KRb5I6 (space group #12) by r2SCAN+rVV10 shifted to the HSE06 gap -> refractive index extrapolated to infinite wavelength 1.70, high-frequency dielectric constant 2.90, index of refraction at 589 nm 1.74, birefringence Δn at long wavelengths 0.000, Δn at 589 nm 0.000, V-number 27